Calculated properties

With HSE06 hybrid DFT, we obtain for Cd₃Zn₂S₄Te in Imm2 a calculated energy band gap of 1.3 eV. Calculations on TiAl₂ in Cmmm with MS-B86bl yield a calculated energy band gap of 0.0 eV. Calculations on A15 Mo₃Sn in Pm3̄n (-2% biaxial strain in the (001) plane) with HSE06 hybrid DFT yield a calculated energy band gap of 0.0 eV. Calculations on CoSnSb in F4̄3m with SCAN yield a calculated energy band gap of 0.0 eV. With DD-RSH-CAM, we obtain for CsBeBr₃ in Cmc2₁ a calculated energy band gap of 7.6 eV. With DFT (PBEsol), we obtain for TiCu in Cmmm a calculated energy band gap of 0.0 eV. With HISS, we obtain for HfPtS2Se2 in C2/m a calculated energy band gap of 1.0 eV. Calculations on Nb₂MoRu₉ in P3̄m1 with HSEsol yield a calculated energy band gap of 0.0 eV. With OFR2, we obtain for La₃InC in Pm3̄m a calculated energy band gap of 0.0 eV. With HSE06 hybrid DFT, we obtain for orthorhombic BeSiN₂ a calculated energy band gap of 6.5 eV. With HSE06 hybrid DFT, we obtain for ZnTeO4 in P2/c (+2.4% biaxial strain in the (010) plane) a calculated energy band gap of 2.7 eV. Calculations on MgAg2SnSe4 in I-42m with HSE06 hybrid DFT yield a calculated energy band gap of 1.1 eV. Calculations on ordered Sn₀.₇₅Ge₀.₂₅Se in Pm (-0.75% uniaxial strain along [010]) with HSE06 hybrid DFT yield a calculated energy band gap of 0.9 eV. With RS-DDH, we obtain for GeBi₂Se₄ in R3̄m (at 1 GPa) a calculated energy band gap of 0.5 eV. Calculations on TiCoAgCu in P4mm (at 6 GPa) with OFR2 yield a calculated energy band gap of 0.0 eV. With optB88-vdW, we obtain for ZrTiRu₂N₄ in Pmmm a calculated energy band gap of 0.0 eV. Calculations on Ta₂NbW₃ in Cmmm with SOGGA11 yield a calculated energy band gap of 0.0 eV. With HSE12s, we obtain for La₂O₂ClI in P4mm a calculated energy band gap of 5.0 eV. With DFT (PBEsol), we obtain for Hf₂TiSi₆ in C222 a calculated energy band gap of 0.0 eV. With HSE06 hybrid DFT, we obtain for LaIr₂Zn₂B in P4/mmm a calculated energy band gap of 0.0 eV. With HSE06 hybrid DFT, we obtain for Ru₅Ag₃ in Amm2 a calculated energy band gap of 0.0 eV. Calculations on InGaAl₂N₄ in R3̄m with HSE06 hybrid DFT yield a calculated energy band gap of 3.4 eV. With PBEsol0+SOC, we obtain for ordered Si₀.₅Ge₀.₁Sn₀.₄ in I4̄m2 (at 4 GPa) a calculated energy band gap of 1.2 eV. Calculations on SiBr₃ in R3̄ (at 3 GPa) with r2SCANh yield a calculated energy band gap of 5.1 eV. Calculations on BeCuAuSiSe₄ in I4̄ with r2SCANh yield a calculated energy band gap of 1.3 eV. With vdW-DF2, we obtain for V₃W₅ in Im3̄m (on the lattice of Nb3W5) a calculated energy band gap of 0.0 eV. Calculations on NiSnO₃ in R3̄ (-1.5% uniaxial strain along [11-20]) with r2SCAN+rVV10 yield a calculated energy band gap of 1.9 eV. With DFT (PBEsol), we obtain for NbVB₈ in C2/m (remark: doubtful: it relaxed to a cell whose proportions differ from the given one's by over 8%) a calculated energy band gap of 0.0 eV. Calculations on CuZnScSe₃ in Cm (on the lattice of CuZnGaSe3) with DFT-LDA yield a calculated energy band gap of 1.2 eV. With HSE06 hybrid DFT, we obtain for W₃Rh in Fm3̄m a calculated energy band gap of 0.0 eV. Calculations on YAgAu₂ in P4/mmm with TM yield a calculated energy band gap of 0.0 eV. With HSE06 hybrid DFT, we obtain for SrSb in P6₃/mmc (on the lattice of CaSb) a calculated energy band gap of 0.0 eV.